GeSbTe3 (space group #160), -2.4% [1-100] uniaxial strain by LDA → density of states within about 0.2 eV of the Fermi energy 0.510 states/eV per atom, energy relative to the unstrained structure 2.073 meV/atom, uniaxial stress σ (positive in tension) -0.840 GPa
AuSnSb (space group P213) by PET-OMat-S (machine-learned potential) → cell volume per atom 25.7 Å^3/atom
Zn2CdHgS3Se (space group #38) by LDA (remark: doubtful: it includes the strain energy of another functional's geometry) → mixing energy relative to Cd3HgS3Se and Zn3HgS3Se in the Amm2 structure 8.111 meV/atom
Cu3S2 (space group #155) by MACE-MPA-0 (machine-learned potential) → cell volume per atom 15.6 Å^3/atom
cubic K2LiAlF6 (space group #225) by PBEsol → computed electronic band gap 7.68 eV
Sr2LaTaSe6 (space group #148), in the Ba2LaTaSe6 lattice by r2SCAN → computed electronic band gap 1.07 eV
HfPt2 (space group #139) by PBEsol → bulk elastic modulus 215 GPa
Ga3AlSbAs3 (space group #25) by MVS → conduction-band effective mass 0.18 m₀